First-principles data

4H-SiC (P63mc), Cr on Si's site, 4H polytype, charge -2, spin 2, on the quasi-cubic site of Si, about C3v symmetry, nucleus: Si with 4 C at 1.81 to 1.90 Å, 3.08 Å from the atom with the most spin, mean of 6 alike
functional: DD-PBE0 on HSE06 geometries
net spin on the atom (in its Voronoi cell): 0.039 electrons